| crystal | case | method | remark | result |
|---|---|---|---|---|
| bare Ir(111) | Si atom (bonded to H and 3 Cl, and to Ir of the surface) of intact adsorbed SiHCl3, coverage 0.98 per nm² | r2SCAN on r2SCAN+rVV10 geometries | partly dissociated, with a bond stretched by over 18%; at best metastable, as a reacted form is lower | initial-state Bader charge of Si (no core hole) 2.24 e; final-state partial charge on Si from Bader analysis, including the charge of the core hole 1.25 e; adsorbate Bader electron gain in the core-hole state (overstates charge transfer) 1.23 |
| hydrogen-terminated silicon (111) with one hydrogen atom on each outermost silicon atom | surface Si atom (bonded to 3 Si, and to Hf of the adsorbate; 0.1 Å above the adsorbate-free surface's top heavy atom) beside the adsorbed product of the step Si-H* + HfCl4 → Si-HfCl3* + HCl, coverage 0.87 per nm² | r2SCAN on r2SCAN+rVV10 geometries | the product may have lower forms | initial-state Bader charge of Si (no core hole) -0.24 e; final-state partial charge on Si from Bader analysis, including the charge of the core hole -1.49 e |